Relaxed structures from a DFT study of the aqueous cleavage of the Ti-N bond of Ti(OH)3-NH2 (a cluster model of the oxidised surface of a nitride of Ti) by HO2⁻ (keeping its O-O bond); 3 further explicit waters

They can include metastable forms and fragments. Learned potentials proposed many of the starting structures.

An intermediate (12 H, 1 N, 8 O and 1 Ti atoms, charge -1, singlet), relaxed in B3LYP-D4 in a continuum of water:
22
pbc="F F F"
O -1.012 -0.755 -1.252
Ti -0.122 -1.038 0.408
O -0.699 0.702 1.038
O -1.206 -2.546 0.822
N 0.541 -1.286 2.584
O 1.448 -1.969 -0.085
O 1.691 -0.526 0.054
O -0.614 1.47 -2.745
O -1.339 2.879 -0.438
O 2.114 0.875 -2.297
H -1.349 -1.533 -1.72
H -0.218 1.121 1.766
H -0.911 -3.26 1.404
H 1.237 -0.59 2.864
H 0.965 -2.203 2.74
H 1.985 0.332 -1.484
H -0.847 2.122 -2.046
H -0.8 0.61 -2.288
H -0.717 3.564 -0.151
H -1.111 2.08 0.113
H 1.201 1.158 -2.527
H -0.238 -1.207 3.241

The products' complex (12 H, 1 N, 8 O and 1 Ti atoms, charge -1, singlet), relaxed in B3LYP-D4 in a continuum of water:
22
pbc="F F F"
O 2.068 -0.091 -0.715
Ti 1.257 -0.628 0.925
O -0.1 0.577 1.079
O 2.568 -0.244 2.198
N -0.18 2.845 -0.302
O 0.822 -2.34 0.184
O 0.569 -2.245 1.633
O -2.653 -0.311 0.829
O -1.576 -1.988 -1.144
O -0.169 0.087 -2.49
H -0.733 -2.202 -0.674
H -0.122 1.464 0.549
H 3.119 -0.936 2.596
H 0.647 2.934 -0.899
H 2.507 -0.744 -1.28
H -0.22 3.687 0.277
H -2.893 -0.793 1.634
H -1.731 0.02 0.993
H -0.728 -0.617 -2.091
H -2.074 -1.459 -0.481
H -0.993 2.87 -0.922
H 0.615 0.112 -1.898

The products' complex (12 H, 1 N, 8 O and 1 Ti atoms, charge -1, singlet), relaxed in B3LYP-D4 in a continuum of water:
22
pbc="F F F"
O -0.672 -0.116 -1.364
Ti 1.027 -0.622 -0.97
O 1.604 0.622 0.356
O 0.9 -2.235 0
N -1.371 2.383 -1.997
O 1.827 -1.343 -2.532
O 2.307 0.015 -2.206
O -0.544 -1.89 2.321
O -2.537 -0.917 0.572
O 0.554 0.626 2.834
H 0.983 0.665 1.936
H 2.435 1.109 0.262
H 1.556 -2.946 -0.067
H -2.169 2.712 -1.448
H -1.629 2.485 -2.982
H -0.937 0.846 -1.615
H -1.924 -0.631 -0.143
H 0.005 -2.111 1.531
H 1.29 0.612 3.464
H -1.928 -1.277 1.255
H -0.174 -1.027 2.618
H -0.605 3.039 -1.824

An intermediate (12 H, 1 N, 8 O and 1 Ti atoms, charge -1, singlet), relaxed in B3LYP-D4 in a continuum of water:
22
pbc="F F F"
O 1.698 1.528 1.238
Ti -0.263 1.111 1.222
O -1.691 -0.076 0.559
O -0.557 1.045 2.876
N 0.331 0.953 -1.165
O 2.285 -0.941 1.3
O 0.851 -1.108 1.217
O 0.63 -2.319 -1.136
O -1.922 -1.572 -1.577
O -0.976 2.839 0.827
H 1.978 1.918 2.079
H -2.278 -0.406 1.254
H 2.301 0.077 1.267
H -0.477 0.933 -1.791
H 0.915 1.739 -1.458
H 0.866 0.104 -1.361
H -0.311 -2.131 -1.4
H 0.696 -3.283 -1.068
H -2.029 -0.988 -2.342
H -1.878 -0.959 -0.776
H -0.911 3.111 -0.101
H 0.743 -1.576 0.334
